Simulation summary

Q: What does B3LYP, of the electrons alone, at long wavelengths give for Ba₈Sr₇CaBi₈In₈O₄₈ (P1)?
A: The refractive index is 2.185 and the birefringence is 0.011.

Task: estimate the r2SCAN, of the electrons alone, at long wavelengths result for orthorhombic La₂TiO₅.
Answer: refractive index 2.059 and birefringence 0.058

Task: estimate the HSE06, on the structure from r2SCAN+U, of the electrons alone, at long wavelengths result for BaCu3O4 (Cmmm).
Answer: refractive index 2.067 and birefringence 0.480

Measurements on SiO2 (amorphous, fused quartz) find a refractive index of 1.46 (visible). Measurements on SiO2 (phase not stated) find a size of the birefringence of 0.009.
Q: What does r2SCAN, of the electrons alone, at long wavelengths give for moganite (silicon(IV) oxide)?
A: The refractive index is 1.541 and the birefringence is 0.012.

Q: What does r2SCAN, of the electrons alone, at long wavelengths give for BaHgO₂ (R-3m)?
A: The refractive index is 1.851 and the birefringence is 0.271.

Task: estimate the r2SCAN, of the electrons alone, at long wavelengths result for scandium carbodiimide (R-3c).
Answer: refractive index 2.079 and birefringence 0.712

Task: estimate the r2SCANh, of the electrons alone, at long wavelengths result for Ca23ZnSn4O32 (Cmmm).
Answer: refractive index 1.801 and birefringence 0.006

Task: estimate the r2SCAN, of the electrons alone, at long wavelengths result for BiScO3 (R3c).
Answer: refractive index 2.331 and birefringence 0.070

Task: estimate the r2SCAN0, of the electrons alone, at long wavelengths result for SrZnZr₇O₁₆ (P1).
Answer: refractive index 2.005 and birefringence 0.045

Task: estimate the r2SCAN, of the electrons alone, at long wavelengths result for BaHo2O4 (Pnma).
Answer: refractive index 2.007 and birefringence 0.030

When ThSiO4 (I41/amd) is measured, the refractive index is 1.8 (tetragonal, single value listed).
Q: What does HSE06, of the electrons alone, at long wavelengths give for thorium(IV) silicate (I4₁/amd)?
A: The refractive index is 1.832 and the birefringence is 0.061.

Task: estimate the r2SCAN, of the electrons alone, at long wavelengths result for Ag2MgGeSe4 (I-4).
Answer: refractive index 2.674 and birefringence 0.027

Q: What does r2SCAN, of the electrons alone, at long wavelengths give for Fr₃As₂Cl₉ (Pnma)?
A: The refractive index is 1.945 and the birefringence is 0.018.

Q: What does r2SCAN, of the electrons alone, at long wavelengths give for hexagonal Bi2Ge2Te5 (P-3m1)?
A: The refractive index is 5.892 and the birefringence is 1.151.

Task: estimate the r2SCAN, of the electrons alone, at long wavelengths result for YBi₃O₆ (R-3).
Answer: refractive index 2.259 and birefringence 0.101

Experiment gives Nb2O5 (C2/c) a refractive index of 2.64 (B, at 632.8 nm).
Task: estimate the HSE06, of the electrons alone, at long wavelengths result for zeta-diniobium pentoxide.
Answer: refractive index 2.254 and birefringence 0.245